We ran optB88-vdW on a neutral Ge vacancy (V_Ge) (site 5 of 10) in triclinic SnGe5 [P1] (supercell of 36 atoms) and found that its calculated gap between filled and empty levels is 0.000 eV.
We ran HSE06 hybrid DFT on Ru substituting for Hf in HfGeO4 [I41/a] (1 in 4) and found that its calculated gap between filled and empty levels is 2.223 eV, its net spin moment of the cell is 2 μB and its largest spin moment on one atom is 1.393 μB.
When substitutional Li on the Cu site (Li_Cu) (site 1 of 2) in orthorhombic BaCu3O4 [Cmmm] (8.33% Li doping) is calculated with r2SCAN meta-GGA, the calculated gap between filled and empty levels is 0.000 eV.
We ran DFT-LDA on substitutional Si on the In site (Si_In) in monoclinic RbInAs [C2/m] (substituted fraction x = 1/12) and found that its calculated gap between filled and empty levels is 0.000 eV.
We ran HSE06 hybrid DFT on substitutional H on the O site (H_O) (5-fold site) in trigonal RbLiCrO4 [P31c] (substituted fraction x = 1/24) (remark: doubtful: the cell's symmetry or starting geometry may have kept it from a lower structure) and found that its calculated gap between filled and empty levels is 2.338 eV.
When substitutional Pd on the Ge site (Pd_Ge) in eulytine-type BGO (substituted fraction x = 1/6) is calculated with DD-r2SCANH, the calculated gap between filled and empty levels is 2.368 eV, the net spin moment of the cell is 2 μB and the largest spin moment on one atom is 0.763 μB.
We ran DD-r2SCANH on Sb substituting for Se in SeO2 [P212121] (1 in 8) and found that its calculated gap between filled and empty levels is 2.626 eV, its net spin moment of the cell is 1 μB and its largest spin moment on one atom is 0.162 μB.
When rhombohedral YScCSe [R3m] is calculated with GGA-PBEsol, the calculated gap between filled and empty levels is 0.000 eV.
When neutral antisite Cd on the K sublattice (Cd_K) (6-fold site) in triclinic K2Cd3SnP4 [P1] (supercell of 30 atoms) is calculated with HSE06 hybrid DFT, the calculated gap between filled and empty levels is 0.000 eV.
When a neutral In vacancy (V_In) in triclinic InHS [P-1] (supercell of 24 atoms) is calculated with HSE06+D3(BJ), the calculated gap between filled and empty levels is 0.000 eV.
When a neutral Se vacancy (V_Se) (next to 3 Hg) in rhombohedral SnHgSe2 [R3m] (supercell of 28 atoms) is calculated with HLE17, the calculated gap between filled and empty levels is 0.276 eV.
When monoclinic In2Ga3PSb4 [Cm] is calculated with r2SCAN+D3(BJ), the calculated gap between filled and empty levels is 0.000 eV.